{"compound": "gas-phase dissociation Sc(tBu)Cl2⁺ (rearranged) → ScCl2 + tBu⁺", "method": "ωB97M-V//ωB97X-D3(BJ)", "remark": "not checked against measurements; unsure, as CCSD(T) disagrees", "dissociation energy at 0 K [eV]": 1.54}
{"compound": "gas-phase dissociation MoO2(NH2)(iPr-amd)⁺ → MoO2(NH2) + iPr-amd⁺ (rearranged)", "system": "iPr-amd: N,N'-diisopropylacetamidinato", "method": "ωB97M-V//ωB97X-D3(BJ)", "remark": "not checked against measurements", "dissociation energy at 0 K [eV]": 1.57}